Task: estimate the rev-vdW-DF2 result for Rh_5 cluster on the clean α-MoO₃(010) surface (lowest-lying isomer found, unreacted with the support) (remark: the same calculation in r2SCAN+rVV10 missed its lab check; an atom lies within the surface; includes a change of depth between the clusters).
Answer: energy cost of dividing into two surface-bound clusters with 3 and 2 atoms 0.76 eV

Q: What does rev-vdW-DF2 give for a 5-atom Fe cluster on bare wurtzite ZnO(10-10) (lowest form found, unreacted with the surface) (remark: the same calculation in r2SCAN+rVV10 missed its lab check; rests on an intact structure that is metastable against reacting with the surface)?
A: The energy cost of dividing into two surface-bound clusters with 3 and 2 atoms is 1.97 eV.